{"formula": "Ti2GeO6", "sg": "I4_1/amd, no. 141", "case": "gap: G0W0", "xc": "the Bethe-Salpeter equation (on r2SCAN's bands, from G0W0's gap)", "calculated optical gap (first bright exciton, based on the G₀W₀ band gap) [eV]": 4.06}
{"formula": "ZnRbBrCl2", "sg": "Pnma, no. 62", "case": "gap: G0W0", "xc": "the Bethe-Salpeter equation (on r2SCAN's bands, from G0W0's gap)", "calculated optical gap (first bright exciton, based on the G₀W₀ band gap) [eV]": 5.62}
{"formula": "Nb3KO8", "sg": "Cmcm, no. 63", "case": "gap: G0W0", "xc": "the Bethe-Salpeter equation (on r2SCAN's bands, from G0W0's gap)", "calculated optical gap (first bright exciton, based on the G₀W₀ band gap) [eV]": 4.26}
{"formula": "Al2GaCa3KGe3O14", "sg": "Cm, no. 8", "xc": "the Bethe-Salpeter equation (on r2SCAN's bands, from G0W0's gap)", "calculated optical gap (first bright exciton, based on the G₀W₀ band gap) [eV]": 5.77}
{"formula": "calcite-type AlBO3", "sg": "R-3c", "case": "gap: G0W0", "xc": "the Bethe-Salpeter equation (on r2SCAN's bands, from G0W0's gap)", "calculated optical gap (first bright exciton, based on the G₀W₀ band gap) [eV]": 8.83}
{"formula": "NaN5", "sg": "C2/c, no. 15", "case": "gap: G0W0", "xc": "the Bethe-Salpeter equation (on r2SCAN's bands, from G0W0's gap)", "calculated optical gap (first bright exciton, based on the G₀W₀ band gap) [eV]": 7.05}